DFT results

According to MACE-MPA-0 (machine-learned potential), Zn_Al (11-fold site) in trigonal Pt₂Al₃ [P3̄m1] (substituted fraction x = 1/27) has a substitution energy of 0.86 eV.

According to vdW-DF-cx, ScNi5 [P6/mmm] has a density of states within about 0.4 eV of the Fermi level of 1.201 states/eV per atom, a spin polarisation near the Fermi level of -21.40 % and a largest spin moment on one atom of 0.304 μB.